DFT results

Calculations on Cs$_4$Os$_8$O$_{23}$N in C2 with r2SCAN yield a density of states within about 0.4 eV of the Fermi energy of 0.510 states/eV per atom.
Calculations on ordered Sn$_{0.375}$Si$_{0.625}$ in P1 with r2SCAN yield a density of states within about 0.4 eV of the Fermi energy of 0.128 states/eV per atom.
Calculations on TiSn$_3$S$_4$Te$_4$ in C2/m with PBEsol yield a density of states within about 0.4 eV of the Fermi energy of 0.399 states/eV per atom.
With PBEsol, we obtain for a neutral O monovacancy ($\mathrm{v_{O}}$) (next to 2 Ta and 1 V) in TaVO$_4$ in Cmmm (supercell size: 24 atoms) a density of states within about 0.4 eV of the Fermi energy of 0.574 states/eV per atom, a DOS spin polarization near E$_F$ of 79.52 %, a total magnetization of the cell of 7.998 μB and a maximum atom-resolved spin moment of 1.348 μB.